Simulation summary

GGA-PBEsol predicts that AgAl3 in Cmmm has a density of states within about 0.4 eV of the Fermi energy of 0.339 states/eV per atom. LDA (VWN) predicts that Ru substituting for Pd in Pd in Fm-3m (1 in 27) has a density of states within about 0.4 eV of the Fermi energy of 1.584 states/eV per atom. r²SCAN predicts that a substitutional C impurity at the O site in Hf6O in P-31c (25% C) has a density of states within about 0.4 eV of the Fermi energy of 0.544 states/eV per atom. GGA-PBEsol gives a substitutional As impurity at the P site in BaZn2P2 in I4/mmm (1 in 10) a density of states within about 0.4 eV of the Fermi energy of 0.092 states/eV per atom. GGA-PBE gives a neutral S vacancy (next to 1 Mo and 2 Re) in MoRe3S4Te4 in R3m (24-atom cell) a density of states within about 0.4 eV of the Fermi energy of 0.368 states/eV per atom. GGA-PBEsol predicts that a neutral Cu antisite on the Ag site in Ta2AgCu3 in P3m1 (24-atom cell) has a density of states within about 0.4 eV of the Fermi energy of 0.565 states/eV per atom. WC predicts that Sc2AlRu3 in P-3m1 has a density of states within about 0.4 eV of the Fermi energy of 0.866 states/eV per atom. GGA-PBEsol predicts that the (111) surface of pyrite-type PtSb2 in Pa-3 (7.5 Å film) (remark: doubtful: the cell's symmetry or starting geometry may have kept it from a lower structure) has a density of states within about 0.4 eV of the Fermi energy of 0.661 states/eV per atom.